Computed values

Cd4BeTe5 in I-4 was studied in HSE06, where its high-frequency dielectric constant ε∞ equals 7.11, its optical refractive index equals 2.67, its birefringence Δn equals 0.013, its R (below Eg) equals 0.207 and its electronic polarisability equals 50.7 Å³ per formula unit.

ordered Sr0.25Ca0.75Te in Cmmm was studied in r²SCAN+rVV10, where its constant-volume specific heat (Cv, 298 K) equals 0.269 J g⁻¹ K⁻¹.

Conduction electrons in ordered Ba1.5Sr0.5SnO3 in P-3m1 was studied in r²SCAN + SOC, where its absolute Seebeck coefficient S(T = 600 K) at doping level N = 1e+18 cm⁻³ equals -609 μV/K, its absolute Seebeck coefficient S(T = 600 K) at doping level N = 1e+19 cm⁻³ equals -412 μV/K, its absolute Seebeck coefficient S(T = 600 K) at doping level N = 1e+20 cm⁻³ equals -226 μV/K and its absolute Seebeck coefficient S(T = 600 K) at doping level N = 1e+21 cm⁻³ equals -109 μV/K.

Within r²SCAN+rVV10, ordered SnSe1.5S0.5 in Pm is found to have a Sn-projected mean phonon frequency of 132 cm⁻¹, a Se-projected mean phonon frequency of 145 cm⁻¹ and a S-projected mean phonon frequency of 231 cm⁻¹.